Computed values

Ti6Al2C (space group P-3m1); r2SCAN; shear modulus: 76 GPa; Young's modulus: 191 GPa
CuIn3P2Te2 (space group P-4m2); r2SCAN; shear modulus: 27 GPa; Young's modulus: 70 GPa
wolframite-type ScTaO4 (space group P2/c); r2SCAN; shear modulus: 79 GPa; Young's modulus: 209 GPa
ScNi2Ge3 (space group I4/mmm); r2SCAN; shear modulus: 33 GPa; Young's modulus: 88 GPa